First-principles data

TM gives a Sn atom occupying an In lattice site (SnIn) (4-fold site) in CaIn5O8 in F-43m, no. 216 (1 out of 20) an electronic density of states near the Fermi level (within about 0.4 eV) of 0.077 states/eV per atom.
DFT (r2SCAN) predicts that the (10-10) surface of Sc3RuRh2Ga3 in P-62m (6.3 Å film) has a work function of 3.77 eV.
hybrid DFT (HSE06) gives a Sb atom occupying a Ge lattice site (SbGe) (next to 2 C and 2 Ge) in Ge4SiC in I-4m2, no. 119 (1 out of 20) a substitution energy of 0.89 eV.
MS-B86bl gives the (11-20) face of InAl3As2Sb2 in P3m1, no. 156 (4.2 Å thick film) (remark: doubtful: it includes the strain energy of another functional's geometry) a surface formation energy of 0.38 J/m².